{"compound": "Ga at the Σ13 (510) symmetric tilt grain boundary about [001] in bcc Mo", "system": "solute on the most highly compressed Mo site, 0.76 nm² of boundary per solute atom", "method": "r2SCAN", "remark": "this method missed its lab check", "segregation energy from a substitutional site in bulk Mo (negative if bound) [eV]": -0.35}